oxygen interstitial close to the amorphous SiO₂/amorphous InGaZnO₄ interface, 3.7 Å into the amorphous InGaZnO4 from interface 1, bonded to 1 O at charge +2, bonded to 2 Ga + 1 In at charge -2; r²SCAN (remark: one site in one model; one charge is only metastable; the glass itself may hold the carrier; includes a wider rearrangement of the stack; not converged with the cell's size; its depth differs with its charge; the same calculation in HSE06 missed its lab check); defect level (+2/+1) above E_V of a-InGaZnO₄: -0.46 eV
substitutional N on an O site with added H near the amorphous Al₂O₃/amorphous InGaZnO₄ interface, 2.5 Å into the amorphous InGaZnO4 from interface 1; HSE06 (remark: one site in one model; the glass itself may hold the carrier; the passivant doesn't stay bonded at the defect; includes a wider rearrangement of the stack; an unsure charge correction; this method missed its lab check); defect level (+6/0) above E_V of a-InGaZnO₄: 2.01 eV